DFT results

HSE06//r²SCAN+rVV10 gives the reaction HF(g) → HF(surface, split or whole) on GaN (0001) face bearing H₂O on one in four first-layer Ga atoms and OH on all the others, once it has adsorbed 5.7 HF/nm² (surface unit cell of 1.05 nm²) (remark: not checked against measurements; a rebuilt layer, which a real surface needn't reach; the polar slab has an unscreened field; the starting surface has a lower form) an average reaction energy from zero to this coverage of -0.84 eV and a ΔEr averaged over the coverage interval starting at 3.8 nm⁻² and ending at this coverage of -0.73 eV.
RPBE//r²SCAN+rVV10 gives the reaction 1/2 Cl2(g) → Cl(surface) on initially unpassivated aluminum (100) surface with chlorine adsorbed to an areal density of 3.1 atoms/nm² (surface unit cell of 1.27 nm²) (remark: r2SCAN+rVV10 missed its lab check; a rebuilt layer, which a real surface needn't reach) an average reaction energy from zero to this coverage of -1.96 eV and a ΔEr averaged over the coverage interval starting at 0.8 nm⁻² and ending at this coverage of -2.03 eV.
RPBE//r²SCAN+rVV10 predicts that the reaction O(surface) + F2(g) → 2 F(surface) + 1/2 O2(g) on fluorinated bixbyite In₂O₃(111) with 3.4 bridging F per nm², after 1.1 O per nm² were each swapped for 2 F (surface unit cell of 1.78 nm²) (remark: not checked against measurements) has an average reaction energy from zero to this coverage of -3.81 eV.
rev-vdW-DF2//r²SCAN+rVV10 gives the reaction 1/2 F2(g) → F(surface) on initially bare Si0.5Ge0.5(100), with buckled dimers (p(2×2)), after adsorbing 16.3 F per nm² (surface unit cell of 1.23 nm²) (remark: r2SCAN+rVV10 missed its lab check on metals; a rebuilt layer, which a real surface needn't reach; one random arrangement of the alloy) an average reaction energy from zero to this coverage of -4.10 eV and a ΔEr averaged over the coverage interval starting at 13.1 nm⁻² and ending at this coverage of -3.93 eV.
rev-vdW-DF2//r²SCAN+rVV10 gives the reaction 1/2 O2(g) → O(surface) on initially unpassivated tungsten (110) surface with oxygen adsorbed to an areal density of 21.2 atoms/nm² (surface unit cell of 0.85 nm²) (remark: r2SCAN+rVV10 missed its lab check; a rebuilt layer, which a real surface needn't reach; this coverage is unstable against its neighbours, or a lower structure was missed) an average reaction energy from zero to this coverage of -3.51 eV and a ΔEr averaged over the coverage interval starting at 14.2 nm⁻² and ending at this coverage of -2.41 eV.
r²SCAN+rVV10 predicts that the reaction N(surface) + 2 H2O(g) → 2 O(surface) + NH3(g) + 1/2 H2(g) on initially bare TiN(100), after replacing 8.4 N per nm² by 2 O each (0.71 nm² cell) (remark: not checked against measurements; a rebuilt layer, which a real surface needn't reach) has an average reaction energy from zero to this coverage of -2.36 eV and a ΔEr averaged over the coverage interval starting at 5.6 nm⁻² and ending at this coverage of -2.69 eV.
RPBE//r²SCAN+rVV10 gives the reaction HBr(g) → Br(surface) + 1/2 H2(g) on initially bare Ag(100), after adsorbing 0.8 Br per nm² (1.33 nm² cell) (remark: r2SCAN+rVV10 missed its lab check) an average reaction energy from zero to this coverage of -0.81 eV.
r²SCAN+rVV10 gives the reaction 1/2 Br2(g) → Br(surface) on bare buckled-dimer Ge(100), p(2×2) cell, following bromine adsorption to 12.5 × 10¹⁴ cm⁻² (surface unit cell of 1.28 nm²) (remark: this method missed its lab check on metals; a rebuilt layer, which a real surface needn't reach) an average reaction energy from zero to this coverage of -1.49 eV and a ΔEr averaged over the coverage interval starting at 9.4 nm⁻² and ending at this coverage of -1.20 eV.
rev-vdW-DF2//r²SCAN+rVV10 gives the reaction HBr(g) → HBr(surface, split or whole) on surface obtained by adsorbing 2.5 HBr per nm² on bare a-HfO₂ (surface unit cell of 1.20 nm²) (remark: not checked against measurements; a rebuilt layer, which a real surface needn't reach; one patch of a glass that a learned potential made) an average reaction energy from zero to this coverage of -1.85 eV and a ΔEr averaged over the coverage interval starting at 0.8 nm⁻² and ending at this coverage of -1.56 eV.
HSE06//r²SCAN+rVV10 gives the reaction O(surface) + 2 HBr(g) → 2 Br(surface) + H2O(g) on a-TiO₂(101) (a = anatase), initially bare, with 3.4 O per nm² each replaced by 2 Br (surface unit cell of 1.16 nm²) (remark: not checked against measurements) an average reaction energy from zero to this coverage of -0.50 eV and a ΔEr averaged over the coverage interval starting at 2.6 nm⁻² and ending at this coverage of 0.10 eV.
RPBE//r²SCAN+rVV10 gives the reaction HF(g) → HF(surface, split or whole) on rearranged model of F-containing a-SiO₂ with HF adsorbed at an areal density of 4.1 nm⁻² (surface unit cell of 1.45 nm²) (remark: not checked against measurements; a rebuilt layer, which a real surface needn't reach; one patch of a glass that a learned potential made) an average reaction energy from zero to this coverage of -0.50 eV and a ΔEr averaged over the coverage interval starting at 2.8 nm⁻² and ending at this coverage of -0.49 eV.
RPBE//r²SCAN+rVV10 gives the reaction NH3(g) → N(surface) + 3/2 H2(g) on initially unpassivated nickel (100) surface with nitrogen adsorbed to an areal density of 8.3 atoms/nm² (surface unit cell of 0.96 nm²) (remark: r2SCAN+rVV10 missed its lab check; its electronic state is in doubt) an average reaction energy from zero to this coverage of 0.45 eV.